Calculated properties

Within r²SCAN+rVV10, monoclinic PtSnF6 in C2/m, No. 12 (remark: without LO-TO splitting) is found to have a highest-frequency Γ mode without LO–TO splitting of 672 1/cm.

rhombohedral Mg2VSbO6 in R3, No. 146 (T = 300 K) was studied in DFT-r2SCAN, where its median mean free path (MFP) of heat-conducting phonons equals 55 nm, its thermal-conductivity-weighted median phonon group velocity equals 4.1 km/s and its median phonon lifetime (heat-carrying modes) equals 12 ps.

Within DFT-HSE06, hexagonal HoCuPb in P6_3mc, No. 186 is found to have an intrinsic Seebeck coefficient at room temperature of -10 μV K⁻¹, an intrinsic Seebeck coefficient at 600 K of -19 μV K⁻¹ and an intrinsic Seebeck coefficient at 900 K of -26 μV K⁻¹.

Within r²SCAN+U, triclinic ZnNi9O10 in P-1, No. 2 (T = 300 K) is found to have a κ_lat (a axis) of 21 W m⁻¹ K⁻¹, a lattice thermal conductivity along the b axis of 22 W m⁻¹ K⁻¹ and a κ_L along c of 20 W m⁻¹ K⁻¹.

Ta2Ir2InSb in I-42d was studied in DFT-r2SCAN, where its rms atomic displacement of tantalum per Cartesian direction at 0 K equals 0.027 Å, its rms atomic displacement of iridium per Cartesian direction at 0 K equals 0.027 Å, its rms atomic displacement of indium per Cartesian direction at 0 K equals 0.032 Å and its rms atomic displacement of antimony per Cartesian direction at 0 K equals 0.031 Å.

Within r²SCAN+U, Sr3Fe2MoO9 in C2/m (remark: without LO-TO splitting) is found to have a highest-frequency Γ mode without LO–TO splitting of 824 1/cm.

trigonal Eu2H3Cl in P-3m1, No. 164 was studied in DFT-r2SCAN (remark: may be too low, without LO-TO splitting), where its highest phonon frequency ω_max equals 1089 1/cm.

Mobile holes (h⁺) in tetragonal BaSr2CaSb2O in I4mm, No. 107 was studied in HSE06+SOC, where its thermoelectric power at 900 K and a carrier density of 1e+18 cm⁻³ equals 572 μV K⁻¹, its thermoelectric power at 900 K and a carrier density of 1e+19 cm⁻³ equals 376 μV K⁻¹, its thermoelectric power at 900 K and a carrier density of 1e+20 cm⁻³ equals 190 μV K⁻¹ and its thermoelectric power at 900 K and a carrier density of 1e+21 cm⁻³ equals 73 μV K⁻¹.